DFT results

Q: What does optB88-vdW give for the WCl<sub>5</sub>/C54-TiSi<sub>2</sub>(001) adsorption system with a bare substrate (molecularly adsorbed at 0.64 per nm²) (remark: the thin slab distorts; the surface is metastable, as it has a lower form; at best metastable, as a reacted form is lower in r2SCAN+rVV10)?
A: The closest bonding distance of adsorbate Cl to surface Ti is 2.36 Å.